{"compound": "ScIn (100) surface", "space_group": "P4/mmm", "method": "r²SCAN+rVV10", "work function φ [eV]": 4.12}
{"compound": "ZrSe₁₅O₃₂", "space_group": "Cm", "method": "HSE06+D3", "formation energy from the elements [eV atom⁻¹]": -0.81}